compound	system	theory	remark	result
interfacial boron interstitial in coincidence-matched C54-TiSi2(001)/TiN(111) with the TiN slab terminated by Ti	1 solute per 1.38 nm², 7:19 surface-cell coincidence, twist 4.2°, TiN strain -3.1% and -3.6%, axes set so that a < b < c	RPBE	not checked against measurements; an idealized interface, with no sites tried inside the TiN; the host has moments that may be an artifact; the interface was relaxed in a higher electronic state	segregation energy from an interstitial site in bulk TiSi2 (negative if bound) (most stable site) -1.14 eV
interstitial C at the coincidence interface of C54 TiSi2(001) with Ru(0001)	one solute atom per 0.79 nm², matched at 1:3 surface cells, rotated by 29.9°, Ru strained by 2% and 1.4%, with a the shortest axis and c the longest	RPBE	not checked against measurements; an idealized interface, with no sites tried inside the Ru	segregation energy from an interstitial site in bulk TiSi2 (negative if bound) (most stable site) -0.66 eV
(113) twin boundary of C54 TiSi2 with an interstitial C atom	most stable interstitial site, one solute atom per 0.72 nm², with a the shortest axis and c the longest	r²SCAN	not checked against measurements	segregation energy from an interstitial site in bulk TiSi2 (negative if bound) -1.82 eV
interstitial C at the coherent interface of C54 TiSi2(001) with O-terminated α-quartz SiO2(0001)	1 solute per 0.59 nm², 1:1 surface-cell coincidence, twist 0.1°, SiO2 strain -2.9% and -3.4%, axes set so that a < b < c	RPBE	not checked against measurements; an idealized interface, with no sites tried inside the SiO2	segregation energy from an interstitial site in bulk TiSi2 (negative if bound) (most stable site) -1.77 eV
interstitial N at the coincidence interface of C54 TiSi2(001) with bcc Ta(110)	interfacial solute concentration 1 atom per 1.18 nm², surface meshes matched 6:15, azimuthal rotation 10.7°, epitaxial strains in Ta of 1.6% and 0.2%, Miller indices for a < b < c	r²SCAN	not checked against measurements; an idealized interface, with no sites tried inside the Ta	segregation energy from an interstitial site in bulk TiSi2 (negative if bound) (most stable site) -3.31 eV